Simulation summary

Q: What does r2SCAN+rVV10 give for Au(100) [Fm3̄m] on a RuS₂(100) [Pa3̄] substrate?
A: The d_min (film–substrate) is 2.39 Å and the interfacial dipole energy is 0.576 eV.

Q: What does r2SCAN+rVV10 with HSE06 band edges give for a Nb₂Se(100) [C2/m] contact to Rb₂P₃(001) [Fmmm] (remark: this method failed a lab check: a barrier's change between two metals on one substrate)?
A: The Schottky barrier to the conduction band is 1.32 eV and the Schottky barrier to the valence band is 0.0384 eV.

Q: What does r2SCAN+rVV10 give for Pd(001) on Hf-ended SrHfO3(101) (orthorhombic perovskite structure)?
A: The equilibrium interface separation d_eq is 2.10 Å.

Task: estimate the r2SCAN meta-GGA result for Pt solute in Al at 650 K.
Answer: free energy of grain boundary segregation -0.588 eV, strongest segregation energy -0.788 eV and ΔV per solute atom -4.76 Å³